DFT results

We ran ωB97X-D3(BJ) on the reactant complex of the gas-phase ligand exchange Hf(N(CH3)2)4 + SiH2Cl2 → Hf(N(CH3)2)3Cl + SiH2ClN(CH3)2 (singlet) and found that its distance between the Hf and N atoms whose bond is broken in the reaction is 2.35 Å, its Mayer bond order of the Hf–N bond broken in the reaction is 0.38, its distance between the Si and Cl atoms whose bond is broken in the reaction is 2.10 Å, its Mayer bond order of the Si–Cl bond broken in the reaction is 1.02, its Hf–Cl distance (bond formed in the reaction) is 2.97 Å and its Hf-Cl Mayer bond order (bond formed by the reaction) is 0.23.